DFT results

| Crystal | Space group | Functional | Remark | Bulk modulus [GPa] |
|---|---|---|---|---|
| Fe2 Si4 Zr3 | C2/m | SevenNet-0 (machine-learned potential) | - | 156 |
| Au4 Sn1 Y1 | P4/mmm | PBEsol | - | 112 |
| Hf1 Nb6 Ta1 | Amm2 | PET-OMat-S (machine-learned potential) | - | 154 |
| C5 Nb2 Ti3 | C2/m | SevenNet-l3i5 (machine-learned potential) | - | 270 |
| Au8 Fe1 Mn1 Zn6 | I4/mmm | MACE-MPA-0 (machine-learned potential) | - | 116 |
| tin ditelluride | P4₂/nmc | rVV10 | doubtful: it relaxed to a cell whose proportions differ from the given one's by over 8% | 29 |
| Ba4 Co2 Cu4 O4 S3 Se1 | Amm2 | PET-OMat-S (machine-learned potential) | doubtful: it relaxed to a cell whose proportions differ from the given one's by over 8% | 74 |
| Y3MnAl3SiGe | P-6 | MACE-MPA-0 (machine-learned potential) | - | 78 |
| C5 Ta6 | C2/m | PET-MAD-S 1.6 (machine-learned potential) | - | 222 |
| F3 H5 Lu8 O8 | R3m | PBEsol | - | 136 |
| Ba1 Ni1 Si1 | P4/nmm | PBEsol | - | 23 |
| Au5 Lu2 Y1 | Amm2 | PET-OMAD-S (machine-learned potential) | - | 102 |